Compound  Symmetry  System  Method  Remark  ¹⁷O isotropic hyperfine coupling constant [MHz]  Anisotropic ¹⁷O hyperfine coupling constant b (A∥ = a + 2b) [MHz]  Electric quadrupole interaction constant eQV_zz/h of O-17 [MHz]  Spin density integrated over the atom's Voronoi cell [electrons]
zircon-type HfSiO4  -  titanium at the hafnium position next to aluminum at the silicon position, charge +1, spin 1, about C1 symmetry, nucleus: O with 1 Si at 1.62 Å and 2 Hf at 2.11 to 2.35 Å, 2.71 Å from the atom with the most spin  PBEsol on HSE06 geometries  -  -2.04  -4.11  2.52  0.055
monoclinic ZrO2  P21/c  calcium at the zirconium position, charge -1, spin 1/2, about C1 symmetry, nucleus: O with 3 Zr at 2.04 to 2.18 Å, 2.75 Å from the atom with the most spin  DD-PBE0 on HSE06 geometries  this charge is never the stable one  -8.84  -9.98  -1.25  0.058